Computed values

At the r2SCAN meta-GGA level, the Σ49 (9-14)[11-2] symmetric tilt grain boundary in bcc Nb (remark: a lower structure may exist; may depend on the cell's size) shows a largest cavity radius, center to nearest nucleus of 2.22 Å.

At the r2SCAN meta-GGA level, the Σ11 (332)[1-10] symmetric tilt grain boundary in CsCl-type NiAl shows a largest cavity radius, center to nearest nucleus of 1.89 Å.

At the r2SCAN meta-GGA level, the Σ5 (001) twist grain boundary in bcc Fe (remark: r2SCAN probably overstates its magnetism) shows a largest cavity radius, center to nearest nucleus of 1.84 Å.

At the r2SCAN meta-GGA level, the (431) twin boundary in θ-CuAl2 shows a largest cavity radius, center to nearest nucleus of 2.02 Å.

At the r2SCAN meta-GGA level, the Σ5 (210)[001] symmetric tilt grain boundary in rutile TiO2 (remark: may depend on the cell's size; a lower structure may exist) shows a largest cavity radius, center to nearest nucleus of 2.06 Å.

At the r2SCAN meta-GGA level, the fcc Cu asymmetric tilt GB (Σ = 5, boundary planes (740) and (810), tilt axis [001]) shows a largest cavity radius, center to nearest nucleus of 2.04 Å.

At the r2SCAN meta-GGA level, the Σ19 (532)[-111] symmetric tilt grain boundary in diamond-cubic Ge (remark: a lower structure may exist; may depend on the cell's size) shows a largest cavity radius, center to nearest nucleus of 2.89 Å.

According to r2SCAN meta-GGA, the I2 stacking fault on (0 0 0 1) with displacement vector 1/3[1 0 -1 0] in hcp Ru has a radius of the largest sphere containing no nuclei of 1.92 Å.

At the r2SCAN meta-GGA level, the asymmetric 50.1° grain boundary (2 -3 0)/(-2 8 -7) (Σ39) in fcc Ir shows a radius of the largest sphere containing no nuclei of 2.29 Å.

According to r2SCAN meta-GGA, the fault with a displacement of approximately [0.62 -0.62 0.62] that started as the 1/2[1 -1 1] antiphase boundary on the (1 2 1) plane of CsCl-type OsAl (remark: it slid to another displacement vector as it relaxed) has a radius of the largest sphere containing no nuclei of 1.81 Å.

According to r2SCAN meta-GGA, the (-101)-oriented twin boundary within monoclinic HfO$_{2}$ has a largest cavity radius, center to nearest nucleus of 2.21 Å.

According to r2SCAN meta-GGA, the asymmetric 111° grain boundary (1 0 1)/(-5 -3 1) in MnP-type NiSi has a radius of the largest sphere containing no nuclei of 2.11 Å.

At the r2SCAN meta-GGA level, the Σ35 (513)[11-2] symmetric tilt grain boundary in fcc Rh shows a largest cavity radius, center to nearest nucleus of 2.01 Å.

According to r2SCAN meta-GGA, the Σ33 (441)[1-10] symmetric tilt grain boundary in rock-salt TiN has a largest cavity radius, center to nearest nucleus of 2.00 Å.

According to r2SCAN meta-GGA, the Σ5 (001) twist grain boundary in rock-salt TiC has a largest cavity radius, center to nearest nucleus of 1.86 Å.

At the r2SCAN meta-GGA level, the Σ3 (110)/(114) asymmetric tilt boundary with a [1-10] tilt axis in diamond-structured Si (remark: may depend on the cell's size) shows a largest cavity radius, center to nearest nucleus of 2.94 Å.